Computed values

Task: estimate the r2SCAN+rVV10 result for initially bare a-HfO$_{2}$ with 15.1 HCl adsorbed per nm² (surface unit cell of 1.20 nm²) (remark: a rebuilt layer, which a real surface needn't reach; from a provisional projection; one patch of a glass that a learned potential made).
Answer: ICOHP(H-O), mean for added H bonded to 1 O -8.89 eV and ICOBI-derived mean bond order of H–O bonds formed by added H having 1 O in the first coordination shell 0.71